DFT results

RPBE + dilute-defect thermodynamics run on LuSi (No. 63), 0.2 at.% excess Si (remark: the same calculation in r2SCAN missed its lab check on diffusion in compounds) finished: apparent activation energy for diffusion parallel to c by the Lu vacancy mechanism at 300 °C, formation and migration energies combined = 2.72 eV, apparent activation energy for diffusion parallel to c by the Si vacancy mechanism at 300 °C, formation and migration energies combined = 3.85 eV, total effective activation energy Q_c for diffusion parallel to the c axis by the Lu antisite/vacancy defect pair at 300 °C, sum of formation and migration terms = 10.58 eV, Q_2V,eff (∥ c, 300 °C), E_f,2V + E_m,2V = 4.28 eV, apparent activation energy for diffusion parallel to c by the Lu interstitial mechanism at 300 °C, formation and migration energies combined = 8.93 eV, apparent activation energy for diffusion parallel to c by the Si interstitial mechanism at 300 °C, formation and migration energies combined = 2.86 eV